Calculations on the (110) facet of hieratite (F6K2Si) (5.7-Å-thick slab) with PBEsol yield a γ_surf of 0.18 J m⁻².
With rev-vdW-DF2, we obtain for monoclinic BiSb3Sn2Te8 [Cm] a volume of 33.0 Å^3/atom.
With vdW-DF-cx, we obtain for an orthorhombic AuNi2Sn(001) slab [Cmcm] (6.4-Å-thick slab) a workfunction of 4.60 eV.
Calculations on a tetragonal Al4CoRh2Ru(110) slab [P4mm] (8.3-Å-thick slab) with PBEsol yield a workfunction of 4.86 eV.